| Crystal | Symmetry | Case | Method | Remark | Result |
|---|---|---|---|---|---|
| La4Zr3O12 | R-3 | N substituting for O (4-fold site), 1 in 24 | DD-r²SCANH | - | calculated gap between filled and empty levels 2.980 eV; net spin moment of the cell 1 μB; largest spin moment on one atom 0.734 μB |
| AuCu2Zn | I4/mmm | - | DFT-PBEsol | - | bulk modulus 155 GPa |
| Ca2LaAlN | P4/mmm | neutral La-on-Al antisite, 30-atom cell, from the pure elements | DFT (LDA) | doubtful: it includes the strain energy of another functional's geometry | formation energy 1.77 eV |
| Ti2NbZn3 | P4/mmm | (110) surface, 7.9 Å film | DFT-r2SCAN | - | surface energy 1.95 J/m² |
| C<sub>2</sub>TiW(10-10) surface | P31m | 14.8 Å film | r²SCAN+SOC | - | density of states within about 0.2 eV of the Fermi level 0.388 states/eV per atom |
| AuCuInPt(100) surface | I-4m2 | 4.0 Å film | DFT-PBEsol | doubtful | density of states within about 0.2 eV of the Fermi level 0.379 states/eV per atom |
| B<sub>4</sub>Gd | P4/mbm | substitutional carbon impurity at the boron site (CB) (site 3 of 3), 1 in 32 | DFT-r2SCAN | - | density of states within about 0.4 eV of the Fermi level 0.131 states/eV per atom; spin polarisation near the Fermi level -17.73 %; net spin moment of the cell 55.91 μB; largest spin moment on one atom 6.992 μB |
| GaSe<sub>2</sub>Y | R-3m | neutral yttrium-site vacancy (VY), 28-atom cell | mBJ | - | calculated widest gap near the Fermi level 0.861 eV; calculated gap between filled and empty levels 0.000 eV |
| Cr<sub>2</sub>InMo<sub>3</sub>V<sub>6</sub> | Immm | - | DFT-PBEsol | - | longitudinal speed of sound in a polycrystal 6.188 km/s; transverse speed of sound in a polycrystal 2.971 km/s; elastic Debye temperature 415.4 K |
| CoScSn<sub>4</sub> | Fmmm | neutral tin-site vacancy (VSn) (site 1 of 2), 24-atom cell, from the pure elements | DFT-HSE06 | doubtful: it includes the strain energy of another functional's geometry | formation energy 1.09 eV |
| AlCuMg<sub>2</sub>(110) surface | P4mm | 8.5 Å film | DFT-HSE06 | doubtful: it includes the strain energy of another functional's geometry | surface energy 0.82 J/m² |
| B<sub>4</sub>Ta<sub>3</sub> | Immm | substitutional gallium impurity at the boron site (GaB) (9-fold site), 1 in 20 | DFT-PBEsol | - | density of states within about 0.4 eV of the Fermi level 0.281 states/eV per atom |
| Pd3Ni5Ge4 | Pm | Cu substituting for Pd (site 1 of 3), 1 in 6 | HSEsol | - | density of states within about 0.4 eV of the Fermi level 0.309 states/eV per atom |
| CoNi4Cu3 | P3m1 | - | SOGGA | doubtful: it includes the strain energy of another functional's geometry | formation energy 0.04 eV per atom |
| Ge<sub>2</sub>Nb | P6<sub>4</sub>22 | - | PET-MAD-S 1.6 (machine-learned potential) | - | bulk modulus 138 GPa |
| CoLa<sub>4</sub>Te<sub>2</sub> | I4/mmm | - | PET-OMat-S (machine-learned potential) | - | shear modulus (Hill average) 13.30 GPa; Young's modulus (Hill average) 36.22 GPa; elastic constant C11 60.50 GPa; elastic constant C12 28.81 GPa; elastic constant C13 32.62 GPa; elastic constant C33 90.49 GPa |